{"compound": "Sc3As2", "space_group": "No. 62", "method": "r2SCAN meta-GGA", "elastic tensor component C11 [GPa]": 130, "elastic tensor component C12 [GPa]": 64.8, "elastic tensor component C13 [GPa]": 57.9, "elastic tensor component C22 [GPa]": 168, "elastic tensor component C23 [GPa]": 56.3, "elastic tensor component C33 [GPa]": 165}
{"compound": "Ca3Mg2In9", "space_group": "No. 71", "method": "r2SCAN meta-GGA", "elastic tensor component C11 [GPa]": 74.7, "elastic tensor component C12 [GPa]": 43.2, "elastic tensor component C13 [GPa]": 25.7, "elastic tensor component C22 [GPa]": 62.8, "elastic tensor component C23 [GPa]": 30.3, "elastic tensor component C33 [GPa]": 64.3}
{"compound": "PtGe2Te2Se2", "space_group": "No. 12", "method": "r2SCAN+rVV10", "elastic tensor component C44 [GPa]": 21.8, "elastic tensor component C55 [GPa]": 20.9, "elastic tensor component C66 [GPa]": 39.2, "elastic tensor component C15 [GPa]": 3.4, "elastic tensor component C25 [GPa]": -11.2, "elastic tensor component C35 [GPa]": 0.6}
{"compound": "Li2Cu2TeO6", "space_group": "C2/m", "method": "r2SCAN meta-GGA", "elastic tensor component C11 [GPa]": 147, "elastic tensor component C12 [GPa]": 62.3, "elastic tensor component C13 [GPa]": 19.9, "elastic tensor component C22 [GPa]": 305, "elastic tensor component C23 [GPa]": 27.4, "elastic tensor component C33 [GPa]": 111}
{"compound": "SrPtSeO6", "space_group": "P312", "method": "r2SCAN meta-GGA", "elastic tensor component C11 [GPa]": 251, "elastic tensor component C12 [GPa]": 129, "elastic tensor component C13 [GPa]": 62.6, "elastic tensor component C33 [GPa]": 132, "elastic tensor component C44 [GPa]": 45.5, "elastic tensor component C15 [GPa]": -15.5}
{"compound": "Ca3Pt4Al4", "space_group": "No. 217", "method": "r2SCAN meta-GGA", "elastic tensor component C11 [GPa]": 124, "elastic tensor component C12 [GPa]": 70.3, "elastic tensor component C44 [GPa]": 16.9}
{"compound": "Sr4PbPt4O11", "space_group": "No. 2", "method": "r2SCAN meta-GGA", "elastic tensor component C44 [GPa]": 44.1, "elastic tensor component C55 [GPa]": 41.3, "elastic tensor component C66 [GPa]": 39.8, "elastic tensor component C14 [GPa]": -1.4, "elastic tensor component C15 [GPa]": -4.2, "elastic tensor component C16 [GPa]": -2.4}
{"compound": "MgCO3·3H2O", "space_group": "P21/c", "method": "r2SCAN+rVV10", "elastic tensor component C46 [GPa]": 0.5}